## cubic Y<sub>2</sub>O<sub>3</sub>, Se dopant on an O site (SeO)
DD-RSH-CAM results
remark: this charge state isn't settled
minimum Se–Y interatomic distance in charge state 0: 2.54 Å
off-center distance of the Se dopant, charge state 0: 0.52 Å
minimum Se–Y interatomic distance in charge state -1: 2.56 Å
off-center distance of the Se dopant, charge state -1: 0.51 Å
minimum Se–Y interatomic distance in charge state -2: 2.56 Å
off-center distance of the Se dopant, charge state -2: 0.49 Å